Calculated properties

Mg4Zr4PdAu3In4 (P-43m) was studied in DFT-r2SCAN, where its density equals 8.407 g/cm^3, its average nearest-neighbour interatomic distance equals 2.949 Å, its unit-cell edge length a equals 6.838 Å, its Pd–neighbour distance averaged over the 8 closest atoms equals 2.941 Å and its Au–neighbour distance averaged over the 8 closest atoms equals 2.968 Å.

Within MACE-MPA-0 (machine-learned potential), the (010) surface plane of Cd2 Mg1 S1 Se2 (Cmc2$_1$) (3.6 Å thick film) is found to have a surface energy of 0.26 J/m^2.

Co5 Fe2 Ni3 (P3m1) was studied in DFT (LDA), where its DOS near E$_F$ (about ±0.4 eV) equals 1.460 states/eV per atom, its spin polarisation in the vicinity of the Fermi level equals -13.73 % and its largest on-site spin moment equals 1.855 μ_B.

Within DFT-HSE06, a Mo$_\text{In}$ center in hexagonal InGaO$_3$ (P6$_3$/mmc) (1-in-6 replacement) is found to have a computed maximum gap around the Fermi energy of 1.871 eV, a computed energy separation between the highest filled and lowest empty states of 1.012 eV, a net μ$_{spin}$ per cell of 3 μ_B and a largest on-site spin moment of 2.580 μ_B. In the lab, undoped InGaO3 (β-Ga2O3 type, C2/m) shows a band gap of 3.3 eV (approximate).

Within DFT (LDA), the (110) surface plane of Hf2 Ru1 (P4/mmm) (6.8 Å thick film) (remark: doubtful: it includes the strain energy of another functional's geometry) is found to have a surface energy of 2.36 J/m^2.

Within MACE-MPA-0 (machine-learned potential), Al2 Ba3 O9 Sn1 (P-3m1) is found to have an average volume per atom of 13.1 Å³/atom.

The (010) surface plane of Bi3 Se3 Te1 (P2$_1$/m) (10.1 Å thick film) was studied in DFT-HSE06, where its DOS near E$_F$ (about ±0.2 eV) equals 0.248 states/eV per atom.

Within OFR2, an Y$_\text{Mg}^{0}$ center in Mg3 Pt1 Si2 Y3 (P-62m) (27-atom supercell, referenced to the pure elements) (remark: doubtful: it includes the strain energy of another functional's geometry) is found to have an E$_{form}$ of 0.30 eV.

A two-dimensional crystal of Nb2 Se1 (P4/nmm) (layer number N = 1) was studied in PBEsol+DMFT, where its largest local d moment surviving at long times in the paramagnet equals 0.106 μ_B, its largest instantaneous d-electron local moment equals 1.728 μ_B and its mass enhancement m*/m equals 1.115.

The (100) surface of Tl2ZnSiTe4 (I-42m) (16.7 Å film) was studied in r2SCAN+SOC (remark: doubtful: it includes the strain energy of another functional's geometry), where its surface energy equals 0.18 J/m^2.

LiRhSe2 (P-3m1) was studied in N12, where its Debye temperature Θ$_D$ from the average sound velocity equals 300.8 K.

Ti4N (Cmmm) was studied in r2SCAN+rVV10+SOC, where its DOS near E$_F$ (about ±0.4 eV) equals 0.742 states/eV per atom.

The (100) surface plane of Li2 Mn1 O6 Te1 (C2) (4.7 Å thick film) was studied in DFT-PBEsol, where its electron affinity (EA) equals 4.93 eV.

Within DFT-r2SCAN, Ag2 S1 Sc2 Se7 Ti2 (Cm) is found to have an alloy formation enthalpy from the Imma parent compounds ScAgTiS$_4$ and ScAgTiSe$_4$ of 4.028 meV/atom.

Within SevenNet-0 (machine-learned potential), Ag1 Au1 Mg2 O4 (Cmmm) is found to have an average volume per atom of 12.5 Å³/atom.

The (111) surface plane of PtGe$_2$ (platinum digermanide) (Fm-3m) (10.4 Å thick film) was studied in DFT-HSE06, where its DOS near E$_F$ (about ±0.2 eV) equals 0.329 states/eV per atom.

An As$_\text{P}$ center in Cu3 Mg2 P1 (P6$_3$/mmc) (1-in-6 replacement) was studied in r2SCAN+SOC, where its DOS near E$_F$ (about ±0.4 eV) equals 0.207 states/eV per atom.

Within GW (G₀W₀@r2SCAN), Hf3ZrO8 (Pm) is found to have a computed maximum gap around the Fermi energy of 4.691 eV and a computed energy separation between the highest filled and lowest empty states of 4.691 eV.

A W$_\text{Bi}$ center in Bi2 Pd3 S2 (I2$_1$3) (1-in-8 replacement) was studied in MACE-MPA-0 (machine-learned potential), where its energy of substitution equals 3.30 eV.

Within DFT-PBEsol, ZrMoN (P4/nmm) is found to have a C$_{33}$ of 484.5 GPa, a C$_{44}$ of 114.5 GPa, an isotropic Poisson ratio (VRH) of 0.268, a v$_L$ (polycrystal) of 7.347 km/s, a transverse wave speed c$_T$ in a polycrystalline solid of 4.139 km/s and a Debye temperature Θ$_D$ from the average sound velocity of 580.5 K.

Within DFT-HSE06, a Va$_\text{Se}^{0}$ center (next to 3 Pb and 3 Sn) in Pb2 Se2 Sn1 Te1 (P3m1) (24 atoms per supercell) is found to have an average outward displacement of the defect's nearest neighbors of -0.135 Å and a largest host-atom relaxation distance of 0.415 Å.

Within rMS-RPBEl, LaPtBN (P4/nmm) is found to have a DOS near E$_F$ (about ±0.2 eV) of 0.292 states/eV per atom.

Within DFT-PBEsol, Ga6 Pd1 Ru5 (Immm) is found to have a K$_0$ of 218 GPa.

Within DFT-r2SCAN, Cr2 Hf1 N5 Zr2 (C2/m) is found to have a DOS near E$_F$ (about ±0.4 eV) of 0.310 states/eV per atom, a spin polarisation in the vicinity of the Fermi level of 18.89 % and a largest on-site spin moment of 2.735 μ_B.